compound; system; theory; remark; E_t − E_v (+2/+1), Al₀.₅Ga₀.₅N [eV]; (+2/+1) charge transition level below the CBM of Al₀.₅Ga₀.₅N [eV]
V_N near the interface of coherently strained Al₀.₅Ga₀.₅N on GaN(0001); 1.0 Å into the Al0.5Ga0.5N from interface 1, the Ga face, (0001), of GaN against Al0.5Ga0.5N, at a site bonded to 1 Al + 3 Ga; HSE06 hybrid DFT; "one site in one model; a metastable level; this method missed its lab check"; 0.77; 3.38